First-principles data

Q: What does r²SCAN+rVV10 give for C14H13IN2O3 (P-1)?
A: The formation enthalpy is -0.07 eV/atom.